## CsBi2ClF6 [Imm2, orthorhombic]
r2SCAN+rVV10, under hydrostatic pressure results
hydrostatic bulk modulus: 30 GPa

## monoclinic zirconia [P2_1/c, monoclinic]
r2SCAN results
hydrostatic bulk modulus: 176 GPa
frequency of the highest optical mode at q = 0 neglecting LO–TO splitting: 748 cm-1
observed: highest zone-centre phonon 757 cm⁻¹ (monoclinic, highest Raman-active mode, Raman spectroscopy)

## indium(I) iodide (InI) [Cmcm, orthorhombic]
r2SCAN+rVV10, under hydrostatic pressure results
hydrostatic bulk modulus: 19 GPa

## LiAs3O4Cl2 [P1, triclinic]
r2SCAN+rVV10, under hydrostatic pressure results
hydrostatic bulk modulus: 32 GPa